Simulation summary

HSE06 predicts that the gallium-germanium pair (Ga<sub>Si</sub>–Ge<sub>Si</sub>) in 4H-silicon carbide has a binding energy E<sub>b</sub> for p-type limit, E<sub>F</sub> = E<sub>v</sub> (isolated defects minus complex) of -0.04 eV, a binding energy E<sub>b</sub> for E<sub>F</sub> = E<sub>v</sub> + E<sub>g</sub>/2 (isolated defects minus complex) of -0.05 eV, a binding energy E<sub>b</sub> for n-type limit, E<sub>F</sub> = E<sub>c</sub> (isolated defects minus complex) of -0.05 eV and a binding energy E<sub>b</sub> for neutral defects (isolated defects minus complex) of -0.04 eV.
r2SCAN predicts that a (0001) slab of zirconium monotelluride (P-6m2) (terminated by a half-occupied layer of Te, with Zr beneath) has a mean in-plane tensile surface stress of 2.0 N/m.
r2SCAN+rVV10 predicts that a (103) slab of La<sub>7</sub>GaBi<sub>2</sub>N<sub>2</sub> (I4/mmm) (La-terminated, with N, La, Bi, La and La beneath) has a workfunction of 2.63 eV.
r2SCAN with HSE06 band edges gives a praseodymium-on-zinc substitution in Zn<sub>2</sub>SnSiN<sub>4</sub> (Pmn2<sub>1</sub>) (remark: 4f levels left out) an ε(+/0) − E<sub>v</sub> of 2.52 eV and an E<sub>c</sub> − ε(+/0) of 0.03 eV.
r2SCAN gives a (111) slab of SmRu<sub>2</sub>B<sub>2</sub> (Fddd) (Sm-terminated, with B beneath) a workfunction of 3.23 eV.
r2SCAN+rVV10 gives the (110) surface of In3GaSb4 (P-43m) (ending in Sb over 2 In, from the bulk band edges) an ionization energy of 4.66 eV.
r2SCAN gives a (001) slab of La<sub>2</sub>Co<sub>3</sub>NiP<sub>4</sub> (P-4m2) (terminated by a half-occupied layer of La, with Co beneath) a workfunction of 1.89 eV.
r2SCAN with HSE06 band edges gives antisite fluorine on the oxygen sublattice in Ca<sub>4</sub>Si<sub>2</sub>O<sub>7</sub>F<sub>2</sub> (P2<sub>1</sub>/c) (4e (0.3, 0.54, 0.84)) an ε(+/−) − E<sub>v</sub> of 5.02 eV and an E<sub>c</sub> − ε(+/−) of 1.43 eV.
r2SCAN predicts that a (10-1) slab of DyP<sub>5</sub> (P2<sub>1</sub>/m) (terminated by 2 P, with DyP<sub>2</sub> beneath, from the bulk band edges) (remark: 4f levels left out) has an ionization energy of 5.61 eV.
HSE06 predicts that the Mn2Y3Sb3O14(10-14) surface (No. 166) (a half layer of O termination above 2 O and YMn2Sb, from the bulk band edges) has a conduction band minimum below the vacuum level of 3.04 eV.
HSE06 gives a magnesium-on-gallium substitution in La<sub>3</sub>ZnGaSe<sub>7</sub> (P6<sub>3</sub>) (remark: further charges may be stable) an ε(0/−) − E<sub>v</sub> of 0.07 eV and an E<sub>c</sub> − ε(0/−) of 2.38 eV.
HSE06 predicts that a randomly substituted solid solution of NiTi<sub>0.25</sub>Mn<sub>0.75</sub>O<sub>3</sub> (R-3) has a calculated bandgap of 3.14 eV.